Task: estimate the r²SCAN+rVV10 result for the band of the antisymmetric deformation of SiH3 bonded to Si (2 modes per cell) at the reacting site after the step SiH3Cl(g) → SiH3* + Cl* (at two bonded surface atoms (bare Si and bare Si)) on Si(110) covered with hydrogen except at the reacting site (cell area 1.3 nm²) (remark: the product may have lower forms).
Answer: harmonic wavenumber (intensity-weighted mean) 937 cm-1 and harmonic wavenumber with D in place of H 672 cm-1

Task: estimate the GGA-PBEsol result for the band of the antisymmetric C-H stretch of CH3 bonded to Si (24 modes per cell) on α-cristobalite SiO₂(101) surface with 2.4 trimethylsiloxy and 2.4 OH groups per nm² (cell area 1.6 nm²) (remark: such values missed their lab check in r2SCAN+rVV10; one of several forms of this termination).
Answer: harmonic wavenumber (intensity-weighted mean) 3041 cm-1